When Ni on the Hf site (Ni_{Hf}) in cubic Hf3N4 (1 in 12) is calculated with HSE06 (remark: doubtful: the moment doesn't fit the electron count, so bands are partly filled on this k-mesh), the computed largest Eg near the Fermi energy is 0.423 eV, the computed HOMO-LUMO gap is 0.000 eV, the total spin moment per cell is 1.25 μB and the largest atomic spin magnetic moment is 1.381 μB. Experimentally, undoped Hf3N4 (cubic Th3P4 type, I-43d) has a band gap of 1.8 eV (nearly direct; spectroscopy combined with theory, soft X-ray spectroscopy).
When Br substituting for O (1-fold site) in BaTiV2O8 (P-3m1) (1 in 24) is calculated with r2SCAN, the computed largest Eg near the Fermi energy is 2.444 eV.
When Cu substituting for Ni in SrNi2F6 (P-31m) (1 in 6) is calculated with HSE12s (remark: doubtful), the computed largest Eg near the Fermi energy is 6.536 eV.
When Se on the P site (Se_{P}) in CsRbAuP (P21/m, No. 11) (1 in 8) is calculated with HSE06, the computed largest Eg near the Fermi energy is 1.217 eV and the computed HOMO-LUMO gap is 0.000 eV.
When the neutral I vacancy (V_{I}) (site 3 of 3) in Rb4KI5 (Immm, No. 71) (30-atom cell) is calculated with PBEsol, the computed largest Eg near the Fermi energy is 3.151 eV and the computed HOMO-LUMO gap is 0.034 eV.
When neutral Se on the Pb site (Se_{Pb}) (site 5 of 5) in Mg2Pb5S5Se2 (Cm, No. 8) (42-atom cell) is calculated with HSE06, the computed largest Eg near the Fermi energy is 0.801 eV and the computed HOMO-LUMO gap is 0.801 eV.
We ran GAM on CdZn6O7 (C2, No. 5) and found that its computed largest Eg near the Fermi energy is 0.975 eV and its computed HOMO-LUMO gap is 0.975 eV.
We ran BLYP on MgMn2O4 (Fddd, No. 70) and found that its computed largest Eg near the Fermi energy is 0.943 eV and its computed HOMO-LUMO gap is 0.943 eV.
When Sc7AlN8 (P2/m, No. 10) is calculated with GW (G₀W₀@r2SCAN), the computed largest Eg near the Fermi energy is 0.987 eV and the computed HOMO-LUMO gap is 0.987 eV.
We ran DD-r2SCANH on Nb on the vanadium site (Nb_{V}) (site 2 of 8) in V2IrCoGe2 (Pm, No. 6) (1 in 16) and found that its computed largest Eg near the Fermi energy is 0.809 eV and its computed HOMO-LUMO gap is 0.809 eV.
We ran HISS on Ir on the Cu site (Ir_{Cu}) in CuC2N3 (Cmcm, No. 63) (25% Ir) and found that its computed largest Eg near the Fermi energy is 1.421 eV and its computed HOMO-LUMO gap is 1.421 eV.
We ran HSE06 on Ni on the Cd site (Ni_{Cd}) in cinnabar CdTe (P3121, No. 152) (8.33% Ni) and found that its computed largest Eg near the Fermi energy is 0.920 eV and its computed HOMO-LUMO gap is 0.920 eV. Experimentally, undoped CdTe (zincblende, F-43m) has a band gap of 1.49 eV (298 K, direct).
We ran HSE06 on Sb on the Si site (Sb_{Si}) (site 2 of 7) in 21R-SiC (14.3% Sb) and found that its computed largest Eg near the Fermi energy is 1.415 eV and its computed HOMO-LUMO gap is 0.000 eV. In experiments on undoped SiC (21R, R3m), the band gap is 2.86 eV (exciton energy gap, at 4.2 or 6 K).
We ran DD-RSH-CAM on Sn substituting for Si in Sr3VSi2O8 (P-3m1) (1 in 6) and found that its computed largest Eg near the Fermi energy is 4.625 eV, its computed HOMO-LUMO gap is 4.625 eV, its total spin moment per cell is 9 μB and its largest atomic spin magnetic moment is 2.387 μB.
We ran r2SCANh on SrAsH (R3m, No. 160) and found that its computed largest Eg near the Fermi energy is 1.448 eV and its computed HOMO-LUMO gap is 1.448 eV.
We ran DD-r2SCANH on Bi substituting for Sb in Y3Cu3Sb4 (I-43d) (1 in 16) and found that its computed largest Eg near the Fermi energy is 0.618 eV and its computed HOMO-LUMO gap is 0.618 eV.
When Mg2Cd3HgTe6 (P3m1, No. 156) is calculated with DSH, the computed largest Eg near the Fermi energy is 1.642 eV and the computed HOMO-LUMO gap is 1.642 eV.
We ran GW (G₀W₀@r2SCAN) on neutral As on the P site (As_{P}) (site 2 of 2) in GaAl6P4As3 (Imm2, No. 44) (28-atom cell) and found that its computed largest Eg near the Fermi energy is 1.843 eV and its computed HOMO-LUMO gap is 1.843 eV.
When Ge on the B site (Ge_{B}) (site 2 of 2) in Al2B3N5 (Imm2, No. 44) (1 in 15) is calculated with HSE06, the computed largest Eg near the Fermi energy is 4.129 eV and the computed HOMO-LUMO gap is 0.000 eV.
When β-SeO2 is calculated with PBEsol0, the computed largest Eg near the Fermi energy is 5.894 eV and the computed HOMO-LUMO gap is 5.894 eV.
When GaAl3Sb4 (I-42m) is calculated with HSE06, the computed largest Eg near the Fermi energy is 1.434 eV and the computed HOMO-LUMO gap is 1.434 eV.
When Na2MoF6 (P-31m, No. 162) is calculated with LC-ωPBE (remark: doubtful), the computed largest Eg near the Fermi energy is 8.538 eV.
When Bi on the Mn site (Bi_{Mn}) in FrMnCl3 (P63/mmc, No. 194) (1 in 6) is calculated with BEEF-vdW, the computed largest Eg near the Fermi energy is 0.935 eV and the computed HOMO-LUMO gap is 0.711 eV.
We ran r2SCAN on Y3Ag3SnSe8 (R-3m, No. 166) and found that its computed largest Eg near the Fermi energy is 0.718 eV and its computed HOMO-LUMO gap is 0.025 eV.
When alpha-MnMoO4 (C2/m, No. 12) is calculated with PBEsol+U (remark: not the ground state), the computed largest Eg near the Fermi energy is 2.627 eV and the computed HOMO-LUMO gap is 2.627 eV.
We ran DD-r2SCANH on Te on the S site (Te_{S}) (site 1 of 5) in Cs2Ba3Cu2Sb2S10 (P-1, No. 2) (1 in 20) and found that its computed largest Eg near the Fermi energy is 2.861 eV and its computed HOMO-LUMO gap is 2.861 eV.
We ran HISS on a neutral S interstitial in Pb3Sn3SSe5 (P3m1) (36-atom cell) and found that its computed largest Eg near the Fermi energy is 0.803 eV and its computed HOMO-LUMO gap is 0.803 eV.
When S on the O site (S_{O}) in CdCoC2O6 (R-3, No. 148) (1 in 24) is calculated with HSE06, the computed largest Eg near the Fermi energy is 4.061 eV, the computed HOMO-LUMO gap is 4.061 eV, the total spin moment per cell is 12 μB and the largest atomic spin magnetic moment is 2.733 μB.
We ran r2SCAN on In on the vanadium site (In_{V}) in tetragonal scheelite BiVO4 (1 in 4) (remark: doubtful) and found that its computed largest Eg near the Fermi energy is 1.142 eV.
When Cl on the S site (Cl_{S}) (3-fold site) in a sheet of ZrS3 (8.33% Cl) is calculated with HSEsol (remark: doubtful), the computed largest Eg near the Fermi energy is 0.315 eV, the total spin moment per cell is 0.333 μB and the largest atomic spin magnetic moment is 0.140 μB.
When a neutral Ga-on-Te antisite in ZnInGaSe3Te (P1) (35-atom cell) is calculated with LDA (remark: doubtful: the moment doesn't fit the electron count, so bands are partly filled on this k-mesh), the computed largest Eg near the Fermi energy is 0.410 eV and the computed HOMO-LUMO gap is 0.000 eV.
We ran HSE06 on Hf on the Ba site (Hf_{Ba}) (site 1 of 3) in Ba5Ta4O15 (P-3m1, No. 164) (1 in 5) and found that its computed largest Eg near the Fermi energy is 3.353 eV and its computed HOMO-LUMO gap is 0.707 eV. In experiments on undoped Ba5Ta4O15 (hexagonal layered perovskite, P-3m1), the optical gap is 3.97 eV (powder, 298 K, UV-vis diffuse reflectance).